DFT results

SG4 predicts that substitutional gold on the magnesium site (Au_Mg) (next to 2 Ga, 8 Mg and 2 Zn) in GaZnMg₆ (space group Fmmm) (on 1 of 24 sublattice sites) (remark: doubtful: it includes the strain energy of another functional's geometry) has a ΔE_sub of -0.85 eV.
PET-OMat-S+D3(BJ) (machine-learned potential) predicts that Sn₅GeSe₁₂ (space group C2) has a vt (polycrystal) of 1.340 km/s and a θD^el of 138.3 K.